First-principles data

Task: estimate the DFT (PBEsol) result for Zr2PtCu (110) (P4/mmm) (d_slab = 7.0 Å).
Answer: surface formation energy 1.76 J m⁻²

Task: estimate the SevenNet-0 (machine-learned potential) result for the (001) surface of NaTmO2 (I41/amd) (5.1 Å film).
Answer: surface formation energy 0.81 J m⁻²

Task: estimate the DFT (PBE) result for beta-Sn (110) (I41/amd) (d_slab = 10.5 Å).
Answer: surface formation energy 0.47 J m⁻²
In the lab, Sn (I41/amd) shows a mean surface energy of 0.685 J/m² (at the melting point).

Q: What does DFT (PBE) give for In2GaSb3 (100) (I-4m2) (d_slab = 9.2 Å)?
A: The surface formation energy is 0.37 J m⁻².

Q: What does DFT (PBE) give for the (001) surface of CaMoO4 (I41/a) (11.1 Å film) (remark: doubtful: it includes the strain energy of another functional's geometry)?
A: The surface formation energy is 0.32 J m⁻².

Q: What does PBE+U give for a (001) slab of arsenopyrite (FeAsS) (d_slab = 10.5 Å) (remark: doubtful: it includes the strain energy of another functional's geometry)?
A: The surface formation energy is 1.07 J m⁻².

Q: What does DFT (LDA) give for Ta2W (100) (Fmmm) (d_slab = 4.8 Å) (remark: doubtful: it includes the strain energy of another functional's geometry)?
A: The surface formation energy is 3.60 J m⁻².

Q: What does DFT (PBEsol) give for NaInSeTe (100) (C2/m) (d_slab = 8.0 Å)?
A: The surface formation energy is 0.15 J m⁻².

Task: estimate the DFT (PBEsol) result for NaGdSSe (11-20) (R3m) (d_slab = 4.1 Å).
Answer: surface formation energy 0.66 J m⁻²

Q: What does DFT (PBE) give for the (11-20) surface of CaZrBi2 (R-3m) (6.5 Å film)?
A: The surface formation energy is 0.76 J m⁻².

Task: estimate the DFT (r2SCAN) result for Sc2TiSiO7 (010) (Cm) (d_slab = 8.7 Å).
Answer: surface formation energy 1.38 J m⁻²

Task: estimate the DFT (PBE) result for BaS2 (100) (Cmmm) (d_slab = 10.8 Å).
Answer: surface formation energy 0.86 J m⁻²

Task: estimate the PBE+D4 result for the (11-20) surface of InGaAsSb (P3m1) (4.4 Å film) (remark: doubtful: it includes the strain energy of another functional's geometry).
Answer: surface formation energy 0.53 J m⁻²

Task: estimate the DFT (PBEsol) result for GdZnSi (11-20) (P-6m2) (d_slab = 4.1 Å).
Answer: surface formation energy 1.51 J m⁻²

Q: What does DFT (LDA) give for Mo2C (010) (Pbcn) (d_slab = 9.0 Å) (remark: doubtful: it includes the strain energy of another functional's geometry)?
A: The surface formation energy is 3.51 J m⁻².

Task: estimate the DFT (PBE) result for PtF4 (110) (Fdd2) (d_slab = 13.5 Å).
Answer: surface formation energy 0.62 J m⁻²

Task: estimate the DFT (PBE) result for θ-TaN (11-20) (d_slab = 8.9 Å).
Answer: surface formation energy 3.09 J m⁻²

Q: What does rigid-ion Morse (force field) give for Mg4ZnO5 (001) (Immm) (d_slab = 14.9 Å)?
A: The surface formation energy is 2.04 J m⁻².

Task: estimate the PET-MAD-S 1.6 (machine-learned potential) result for WP2 (100) (C2/m) (d_slab = 7.4 Å).
Answer: surface formation energy 1.57 J m⁻²

Q: What does DFT (PBEsol) give for TaNbAsP (010) (Imm2) (d_slab = 5.1 Å) (remark: doubtful: it includes the strain energy of another functional's geometry)?
A: The surface formation energy is 2.79 J m⁻².

Q: What does DFT (PBEsol) give for the (100) surface of Cu2Sb (P4/nmm) (9.9 Å film)?
A: The surface formation energy is 0.97 J m⁻².

Task: estimate the PW91 result for NaLuO2 (001) (I41/amd) (d_slab = 10.1 Å) (remark: doubtful: it includes the strain energy of another functional's geometry).
Answer: surface formation energy 0.75 J m⁻²

Q: What does DFT (PBEsol) give for the (001) surface of GeSiO4 (P21/c) (9.4 Å film)?
A: The surface formation energy is 1.81 J m⁻².

Q: What does r2SCAN+rVV10 give for NbP (110) (I41md) (d_slab = 5.9 Å) (remark: doubtful: it includes the strain energy of another functional's geometry)?
A: The surface formation energy is 2.47 J m⁻².

Q: What does DFT (r2SCAN) give for Cd5S4Se (11-20) (R3m) (d_slab = 8.5 Å)?
A: The surface formation energy is 0.42 J m⁻².

Task: estimate the DFT (PBE) result for the (001) surface of tetragonal BaO2 (I4/mmm) (6.9 Å film).
Answer: surface formation energy 0.22 J m⁻²

Task: estimate the DFT (PBE) result for Ag2CuSn (010) (P21/m) (d_slab = 6.9 Å) (remark: doubtful: it includes the strain energy of another functional's geometry).
Answer: surface formation energy 0.74 J m⁻²

Q: What does DFT (r2SCAN) give for TiPtSi (010) (Pnma) (d_slab = 3.8 Å)?
A: The surface formation energy is 2.24 J m⁻².

Q: What does DFT (PBE) give for PtNiGeSi (010) (Pmc21) (d_slab = 12.0 Å)?
A: The surface formation energy is 1.63 J m⁻².

Q: What does PET-OMAD-S (machine-learned potential) give for V3B2 (100) (P4/mbm) (d_slab = 11.4 Å)?
A: The surface formation energy is 3.96 J m⁻².

Task: estimate the DFT (PBEsol) result for hcp Al (10-10) (P63/mmc) (d_slab = 9.8 Å).
Answer: surface formation energy 0.97 J m⁻²
Experimentally, Al (Fm-3m) has a mean surface energy of 0.98 J/m².

Q: What does DFT (PBE) give for PdNiGeSi (100) (Pmn21) (d_slab = 6.9 Å) (remark: doubtful: it includes the strain energy of another functional's geometry)?
A: The surface formation energy is 1.38 J m⁻².